In-Ga-Zn oxide (amorphous, 5:1:3 metal atomic ratio), O atom (bonded to 3 In and 1 Zn; 2.73 Å from the defect) at an O vacancy holding two H (charge +2; as one H on metal and a hydroxyl; the missing O was bonded to 3 In and 1 Zn; nearest metals In at 2.1 Å, In at 2.1 Å, In at 2.6 Å, Zn at 2.7 Å and In at 3.6 Å) by r²SCAN (remark: such values missed their lab check; a learned potential made the glass; includes a lasting rearrangement of the glass) => ¹⁷O quadrupolar coupling constant C_Q 3.61 MHz, asymmetry parameter η of the electric field gradient tensor 0.70
neighbouring Ge_B + V_N pair in unsupported monolayer h-BN by rev-vdW-DF2 (remark: not checked against measurements) => binding energy Eb (positive = bound) for neutral defects 4.43 eV
In-Ga-Zn oxide (amorphous, 4:2:3 metal atomic ratio), Ga atom (bonded to 5 O at 1.88 to 2.05 Å), non-defective cell, melt-quench realization 5 by LAK on r2SCAN geometries (remark: such values missed their lab check; a learned potential made the glass) => quadrupole interaction constant C_Q of the ⁷¹Ga nucleus 9.7 MHz
O sitting interstitially at the (211) twin boundary in WSi2 (C11b structure), one impurity atom per 0.85 nm² by GGA-PBEsol (remark: not checked against measurements) => Rice-Wang strengthening energy per solute atom (positive = strengthening, negative = embrittling), solute left at its as-cleaved site -2.37 eV
amorphous Ta2O5, reaction Ta-O + HF → Ta-F + H-O of one molecule with one Ta-O bond, at one 2.01 Å bond picked for a low transition state, with the attacked Ta bonded to 5 O, and the leaving O to 3 Ta at angles of 100° and 141° to the bond, before the molecule comes by r2SCAN+rVV10 (remark: a learned potential made the glass) => partial charge of the attacked tantalum from Bader analysis 2.91 e, Bader effective charge of the departing O atom -1.26 e
diamond cubic Si in Fd-3m, vacancy of Si next to interstitial Li, charge +1, spin 1, about Cs symmetry, nucleus: Li with 3 Si at 2.45 to 2.54 Å, part of the defect, 2.45 Å from the atom with the most spin by PBEsol on HSE06 geometries => a_iso(⁷Li) 6.93 MHz, ⁷Li dipolar hyperfine coupling T (A∥ = a_iso + 2T) -1.70 MHz, e²qQ/h for ⁷Li -0.14 MHz, N↑ − N↓ in the atom's Voronoi cell 0.224 electrons
OH-terminated m-HfO2(-111) (terminal OH: 2.3 nm⁻², bridging OH: 2.3 nm⁻²), surface Hf atom (bonded to 7 O; 1.5 Å below the adsorbate-free surface's top heavy atom) beside intact adsorbed O3, areal coverage of 0.76 per square nanometer by PBEsol ΔSCF on r2SCAN+rVV10 geometries (remark: its lab check passed, but had no case like this; its calibration, in a metal, may not carry over; less sure for a transition metal in a compound) => BE(Hf 4f7/2) relative to E_vac of the surface prior to adsorption (single-line experimental calibration) 21.27 eV
bare molybdenum(110), bis(ethylbenzene)molybdenum adsorbed on a full inhibitor layer of (dimethylamino)trimethylsilane (bound by SiMe3(NMe2) → SiC5H14N* + ½ H2; 2.0 per nm²), less one molecule per cell,, 1.54 nm² supercell, gas pressure 10 Pa by transition-state theory on rev-vdW-DF2//r2SCAN+rVV10 (remark: not checked against measurements; a structure isn't fully relaxed; with estimated vibrations) => lg θeq for molecular adsorption at 250 °C, with no reactions considered 0.0
layered perovskite Sr3Ti2O7 (Ruddlesden-Popper type) with Sn occupying 2 of the Ti sites in every 2 formula units, lowest arrangement found, stress-free, space group P21/m, the ideal Ruddlesden-Popper cell's axes a ≤ b, single domain at 0 K and fixed strain by LDA (remark: the same calculation in r2SCAN+rVV10 missed its lab check) => b-axis large-signal dielectric constant κ for a ±1 MV/cm field swing 29.0, P(1 MV/cm) − P(0) along b 2.48 μC cm⁻², energy storage density at 1 MV/cm along b 1.24 J/cm³
In-Ga-Zn oxide (amorphous, 3:1:2 metal atomic ratio), O atom (bonded to 1 In, 1 Ga and 1 Zn at 1.85 to 2.08 Å) (the lower in coupling of 2 such), non-defective cell, melt-quench realization 6 by HSE06 on r2SCAN geometries (remark: such values missed their lab check; a learned potential made the glass) => ¹⁷O quadrupolar coupling constant C_Q 4.18 MHz
Ge (germanium) in P63/mmc, substitutional boron atom occupying the germanium site at the (0001) stacking fault of type I3 (T2), net charge -1, measured from its energy on the bulk site by HSE06 on r2SCAN geometries (VASP) (remark: not checked against measurements) => site energy ΔE in a hexagonal (ABA) stacking environment, 1.2 Å from the central plane of the planar defect -0.009 eV, segregation energy in a cubic-stacked layer 2.1 Å from the fault centre -0.053 eV, segregation energy in a cubic-stacked layer 4.5 Å from the fault centre -0.055 eV
Pt(111)/wz-Al0.67Sc0.33N(0001)/Pt(111) heterostructure under short-circuit conditions, 8 cation planes thick, ordered alloy with zigzag chains of the rarer cation, fcc Pt strained to fit the film, abrupt single-domain model, with 1/3 N removed for each outermost cation at its top interface, polarized away from the top interface, planes counted from the interface that the polarization points away from by r2SCAN+rVV10 (remark: not checked against measurements) => DOS at the Fermi level in cation layer 7 0.010 per eV per cation, DOS at the Fermi level in cation layer 8 0.018 per eV per cation